The Si-Al pair (SiY–AlY) in cubic Y2O3 (minimum-energy configuration at every charge state) was studied in DD-r2SCAN (remark: its two charges lie on unlike sites or axes; not checked against measurements), where its transition level above valence band (+1/-1) equals 5.66 eV, its pressure coefficient of the transition level's height above the valence band (+1/-1) equals 55 meV/GPa and its pressure coefficient of the transition level's depth below the conduction band (+1/-1) equals -25 meV/GPa.